formula & symmetry & case & theory & result \\
\hline
In$_4$TeSe$_2$S & P3m1 & - & PBE+D3(BJ) & lattice constant a 4.073 Å; lattice constant c 16.64 Å; density 5.397 g/cm³; mean distance to the nearest neighbour 2.680 Å \\
GeSiCSn & Pmm2 & at 10 GPa & DFT-PBEsol & longest distance from C to its first shell of neighbours 1.846 Å; change in volume -8.929 % \\
Hf$_3$ZrO$_8$ & Pmm2 & +3% uniaxial strain along [010] & optB88-vdW & calculated smallest direct gap 4.446 eV \\
HfZrTiN3 & C2/m & +1% biaxial strain in the (001) plane & DFT-r2SCAN & lattice constant a 12.12 Å; lattice constant b 3.127 Å; lattice constant c 7.499 Å; density 8.868 g/cm³; mean distance to the nearest neighbour 2.191 Å; shortest distance from Zr to its first shell of neighbours 2.251 Å \\